Computed values

compound, symmetry, system, theory, remark, result
α-Al₂O₃, -, "aluminum-site yttrium (Y_Al), neutral, averaged over directions", PBEsol (partly with r2SCAN force constants) + T-matrix and Boltzmann transport, the same calculation in r2SCAN missed its lab check, "κ_lat(300 K) at a defect concentration of 1×10¹⁷ cm⁻³ 36.4 W m-1 K-1; κph (T = 300 K, n_def = 1 × 10¹⁸ cm⁻³) 36.2 W m-1 K-1; κph (T = 300 K, n_def = 1 × 10¹⁹ cm⁻³) 34.3 W m-1 K-1; lattice contribution to the thermal conductivity at room temperature with 1 × 10²⁰ defects per cm³ 26.3 W m-1 K-1; phononic thermal conductivity at room temperature with 1 × 10²¹ defects per cubic centimetre 12.9 W m-1 K-1"
amorphous Ga-Zn-O with Ga:Zn = 1:5, -, "Ga atom (bonded to 4 O; 3.82 Å from the defect) at an O vacancy holding two H (charge +2; as one H on metal and a hydroxyl; the missing O was bonded to 2 Ga and 1 Zn; nearest metals Ga at 1.4 Å, Zn at 1.9 Å, Ga at 2.3 Å, Zn at 3.6 Å and Zn at 3.6 Å)", LAK on r2SCAN geometries, such values missed their lab check; a learned potential made the glass; includes a lasting rearrangement of the glass, gallium-71 quadrupolar coupling C_Q 15.8 MHz
gaseous RuEt⁺, -, "triplet, rearranged, cation of: ethylruthenium", PBE0-D3(BJ)//ωB97X-D3(BJ), "the singlet is spin-contaminated, so the true gap is probably about twice this", electronic energy of the singlet state with respect to the triplet state 0.40 eV
hydrogenated amorphous carbon (a-C:H) with 36% H (modelled as C96H54), -, "one CO molecule, at one cell's bottleneck, in a ring of 17 C atoms, centred 1.63 Å from the nearest atom of the undisturbed glass, closest contact O to H 2.03 Å", r2SCAN+rVV10, "not checked against measurements; the glass is a bond-switching model; for the intact gas, which may also react with the glass", "permeation energy barrier ΔE_perm (top of the easiest pathway through the glass, with the free gas as zero) 1.69 eV; diffusion barrier (highest point on the lowest-barrier path through the glass, relative to the lowest-energy site) 1.91 eV; ZPE-corrected minus uncorrected permeation barrier 0.06 eV"
"H/Si(001)-(2×1), H-covered everywhere but the reaction site", -, "reaction GeH3* + H* → GeH2* + H2(g) (elimination from an adsorbed fragment; the group's H leaves with the other site's H) at the two atoms of one dimer (Ge-GeH3 and Ge-H), 2.36 nm² cell", HSE06-D3(BJ)//r2SCAN+rVV10 with a ωB97M-V cluster correction, "not checked against measurements; may be too high, as the path was followed without spin; the path's product lies well above the lowest", activation energy of the reverse reaction starting from the adsorbed products 0.20 eV; effective energy barrier including the desorption step (largest climb from any state to any later state) 2.41 eV
pair of neutral Ca and Br atoms in vacuum, -, "lowest electronic state found, head-on collision, by centre-of-mass energy", scalar-relativistic LDA, not checked against measurements, distance of closest approach at 1 eV 1.842 angstrom; distance of closest approach at 3 eV 1.768 angstrom; distance of closest approach at 10 eV 1.601 angstrom; distance of closest approach at 30 eV 1.360 angstrom; distance of closest approach at 100 eV 1.052 angstrom; distance of closest approach at 300 eV 0.789 angstrom
amorphous HfO₂ with 6.7 OH/nm², -, "reaction O-H* + HfCp(NMe2)3 → O-Hf(C5H5)(NMe2)2* + HNMe2 (HfCp(NMe2)3 = (cyclopentadienyl)tris(dimethylamido)hafnium) at a full inhibitor layer of butyl(dimethylamino)dimethylsilane (bound by SiMe2(nBu)(NMe2) + H* → SiC6H15* + C2H7N; 2.5 per nm²), less one molecule per cell,, 1.19 nm² cell", HSE06-D3(BJ)//r2SCAN+rVV10, not checked against measurements; one patch of a glass that a learned potential made, "transition-state level, with the zero of energy at the separated reactants 0.00 eV; barrier height measured from the adsorbed state 1.03 eV; shift of the transition-state energy by the inhibitor, inhibited less uninhibited surface, each at its best site 1.75 eV; reaction energy from the separated reactants to the adsorbed products -0.79 eV; overall reaction energy, separated reactants to separated products -1.00 eV"
"dissociative electron ionisation of isolated TeO₂(OH) (products: TeO₂, OH⁺, 2 e⁻)", -, -, PBE0-D3(BJ)//ωB97X-D3(BJ), not checked against measurements, thermochemical onset at 0 K 14.62 eV
NbBr₅···SiH₂ reactant complex on the gas-phase insertion pathway to Nb(SiH₂Br)Br₄, -, singlet, ωB97X-D3(BJ), -, "S_rel (298 K, 1 bar, separated reactants as zero) -150.9 J/(mol K); d(Nb–H) of the additional bond between the reactants 1.92 angstrom; Mayer bond index of the additional Nb–H bond joining the two reactants 0.44; Σq_Hirshfeld (atoms of reactant 1) 0.09 e"
HfZrO4, Pc, "Co on Hf's site, net spin 4 μB at charge -1 and 3 μB at charge -2", HSE06 hybrid DFT, -, (1-/2-) charge transition level above the VBM 1.98 eV; (1-/2-) charge transition level below the CBM 3.64 eV
amorphous InGaZnO4 of low density (4.75 g/cm³), -, "In atom (bonded to 5 O at 2.00 to 2.25 Å), defect-free, quenched sample 5", r2SCAN with semicore states, "such values missed their lab check, which had only other elements; a learned potential made the glass; the sign means little, as η is near 1", indium-115 quadrupolar coupling C_Q -225 MHz
the gas-phase abstraction Zn(C2H5)2 + CH3 → Zn(CH3CH)(C2H5) + CH4, -, -, PW6B95-D3(BJ)//ωB97X-D3(BJ), -, heat of reaction ΔH at 298 K -45.8 kJ/mol
amorphous indium gallium zinc oxide with an atomic ratio of In:Ga:Zn = 1:2:1, -, "Ga atom (with a share of the trapped electrons; neighbours O at 1.83, 1.92 and 2.01 Å; nearest metal Ga at 2.55 Å; 2.94 Å from the defect) at interstitial H (charge -1; as a hydroxyl; nearest metals Ga at 2.5 Å, Ga at 2.6 Å, Ga at 2.9 Å, Ga at 3.0 Å and Zn at 3.2 Å)", LAK ΔSCF on r2SCAN geometries, "not checked against measurements; a learned potential made the glass; metals trap two of the electrons, and in HSE06 such forms are almost never as stable as charge +1; without the cell's charged background, about 0.2 eV higher per unit of positive charge", Ga 2p binding energy relative to the average for gallium in the defect-free film -0.48 eV
amorphous Si₃N₄ with 4.3 NH₂ and 4.3 NH per 100 Å² of surface, -, "(cyclopentadienyl)trimethoxohafnium adsorbed, 1.16 nm² cell", transition-state theory on rev-vdW-DF2//r2SCAN+rVV10, not checked against measurements; one patch of a glass that a learned potential made; the slab has a lower form, decadic logarithm of the molecular desorption rate constant in s⁻¹ at 150 °C 11.9
"Al in place of Sc at the Al₃Sc(111) / TaN(0001) (WC-type, Ta-terminated) coincidence interface", -, "one antisite atom per 0.87 nm², matched at 1:4 surface cells, rotated by 0°, TaN strained by -1.6% and -1.6%", r2SCAN meta-GGA, "this method missed its lab check; an idealized interface, with no sites tried inside the TaN; the host has moments that may be an artifact; the conductor would break within itself first", "Rice–Wang ΔW_sep per antisite atom, antisite on the TaN fracture surface (negative = embrittling) 0.52 eV; ΔW_sep, antisite on the TaN fracture surface, per unit area 0.10 J/m2"
amorphous indium gallium zinc oxide with an atomic ratio of In:Ga:Zn = 3:2:1, -, "O atom (neighbours Ga at 1.91 Å (which has 4 O), In at 2.10 Å (6 O), In at 2.11 Å (5 O); 2.44 Å from the defect) at an O vacancy holding one H (charge -1; as H on metal; the missing O was bonded to 2 In and 2 Ga; nearest metals Ga at 2.0 Å, In at 2.1 Å, In at 2.2 Å, Ga at 2.2 Å and In at 3.5 Å)", r2SCAN ΔSCF, "not checked against measurements; a learned potential made the glass; metals trap two of the electrons, and in HSE06 such forms are almost never as stable as charge +1; without the cell's charged background, about 0.2 eV higher per unit of positive charge", O 1s binding energy relative to the average for oxygen in the defect-free film -0.66 eV
O in-diffusion saddle point for the mixed Al–Sc termination of Al₃Sc(111), -, "the most weakly bound atom of an adsorbed layer of 4.6 O atoms/nm² (4 per cell), with the others left on the surface, between its most stable site up to 2.15 Å deep and that 2.15 to 4.3 Å deep", rev-vdW-DF2, -, lower transverse-mode frequency of oxygen in the rigid-lattice approximation 351 1/cm; higher of the two O vibrational frequencies perpendicular to the path (host atoms fixed) 652 1/cm
fluorite-type NbH₂, -, -, optB88-vdW//rev-vdW-DF2, not checked against measurements, formation energy per atom -0.25 eV/atom
GaAs, -, "nitrogen-vacancy pair (N_As–Va_As), charge +1, atom: N with 4 Ga at 1.97 to 2.11 Å, part of the defect", PBEsol ΔSCF on r2SCAN geometries, such values missed their lab check; one k-point can split like atoms by about 0.3 eV, N 1s core-level shift with respect to N_As in the 0 charge state 0.31 eV
"SnO₂:Cl (P42/mnm, 1.56% of O sites, [Cl] = 8.6×10²⁰ cm⁻³)", -, "periodic array of neutral dopants, at the undoped r2SCAN lattice, site symmetry mm2, no spin-orbit coupling", HSE06 on r2SCAN geometries, "not checked against measurements; another form is close in energy, and other methods may prefer it", "valence-band shift ΔEv relative to the undoped crystal, aligned at the host cores -0.018 eV; unfolded spectral weight of the valence band maximum 96 %; fraction of the valence band edge state on chlorine 0.8 %; conduction-band shift ΔEc relative to the undoped crystal, aligned at the host cores -0.102 eV; conduction-band-edge spectral weight after doping 99 %; Cl contribution to the conduction band minimum 0.8 %"
individual Y atom on a free-standing 1H-MoS₂ membrane with a single-atom Mo vacancy, -, -, RPBE on r2SCAN+rVV10 geometries, the same calculation in r2SCAN+rVV10 missed its lab check, "Eb at the lowest-energy site, relative to the free atom (positive = bound) 9.29 eV; ΔETS for atom permeation, referenced to the gas-phase atom -6.11 eV; lowest-energy-site energy with respect to an adatom on the pristine monolayer -7.50 eV; energy at the through-sheet saddle point with respect to an adatom on the defect-free sheet -4.31 eV"
electron-impact ion-pair formation from gas-phase MoO₂HCl giving rearranged Mo(O)HCl⁺ and O⁻, -, -, PBE0-D3(BJ)//ωB97X-D3(BJ), not checked against measurements, thermochemical onset at 0 K 13.12 eV
InP, -, "indium self-interstitial (Inᵢ), charge +2, spin 1/2, about Td symmetry, nucleus: P with 4 In at 2.55 Å, 10.55 Å from the atom with the most spin, mean of 12 alike", DD-PBE0 on HSE06 geometries, -, N↑ − N↓ in the atom's Voronoi cell 0.004 electrons
elementary step H₂* → 2H* on Ru(0001) in the presence of 3.9 C₂H₅* per nm², -, 1.02 nm² cell, harmonic transition-state theory on optB88-vdW//rev-vdW-DF2, the same calculation in rev-vdW-DF2 missed its lab check on clean surfaces' barriers, "log10 of the site-normalized backward rate constant in s⁻¹ at unit coverages, 300 °C 8.3; log10 γ (reaction probability per gas-phase collision with the surface, no blocking by the layer, 300 °C) 0.0"